Simulation summary

compound  symmetry  system  expt.  functional  ΔEf [eV per atom]
Y₂CuO₂Cl₃  P2₁/m, monoclinic  spin-paired calculation  -  r2SCAN+rVV10  -2.74
MgZnS2  I-42d  -  -  DFT (r2SCAN)  -1.30
CsTh₂Te₆  Amm2, orthorhombic  -  -  DFT (PBE)  -1.12
Hf₂N₂Te  P-3m1, trigonal  -  -  DFT (r2SCAN)  -1.63
Na2BaV4N8  P4mm  -  -  DFT (r2SCAN)  -0.94
LiAlTe₂  I-42d, tetragonal  -  -  DFT (r2SCAN)  -0.86
Ba₂Mn₂O₅  Pbam, orthorhombic  -  -  r2SCAN+U  -2.54
NbZnB  Cmcm, orthorhombic  -  -  DFT (r2SCAN)  -0.42
CsCl-type LaIn  -  -  -  DFT (r2SCAN)  -0.64
Ac₂BrF₅  P-3, trigonal  -  -  DFT (r2SCAN)  -4.22
LaNi₄Zn  F-43m, cubic  -  -  DFT (r2SCAN)  -0.23
PbTiO4  P2/c  -  -  r2SCAN+rVV10  -2.20
L12 Pt₃Pb  Pm-3m, cubic  -  -  DFT (PBE)  -0.07
NiZrS₂  P3m1, trigonal  -  -  DFT (r2SCAN)  -1.38
C15 LaRu2  Fd-3m  -  -  DFT (PBEsol)  -0.06
Zr₄Cu₇Al₄  Pm, monoclinic  -  -  DFT (r2SCAN)  -0.34
BaPaRhIr  P2₁/m, monoclinic  -  -  DFT (r2SCAN)  -0.70
Ba₄Sr₁₅O₁₉  P-1, triclinic  -  -  DFT (r2SCAN)  -2.91
BaAuGe  P6₃/mmc, hexagonal  -  -  DFT (PBE)  -0.66
Ca₂Cu₁₀H  Amm2, orthorhombic  -  -  DFT (r2SCAN)  -0.10
elpasolite Cs₂NaYF₆  Fm-3m, cubic  -  -  DFT (r2SCAN)  -3.60
HgInGaS₄  I-4, tetragonal  -  -  r2SCAN+rVV10  -0.64
HoZrN₂  R-3m, rhombohedral  -  -  DFT (r2SCAN)  -2.01
B11 TiAu  P4/nmm, tetragonal  -  -  r2SCAN+rVV10  -0.47
beta-Mg₂P₂O₇  C2/m, monoclinic  -  -  DFT (r2SCAN)  -2.78
rhombohedral PrZnPO  -  -  -  DFT (r2SCAN)  -2.00
beta-brass (CuZn)  Pm-3m, cubic  -  formation enthalpy = -23.45 kJ/mol (β′, 298 K)  DFT (r2SCAN)  -0.11
(NH₄)₂Zn₂P₆O₁₈·8H₂O  P-1, triclinic  -  -  r2SCAN+rVV10  -1.51
HgPo  F-43m, cubic  -  -  r2SCAN+rVV10  -0.02
K₂SiH₃Br  R3m, rhombohedral  -  -  DFT (PBE)  -0.59
PrNiGe  P4/nmm, tetragonal  -  -  DFT (r2SCAN)  -0.70
Na₂TiGeO₅  P4/nmm, tetragonal  -  -  DFT (r2SCAN)  -2.44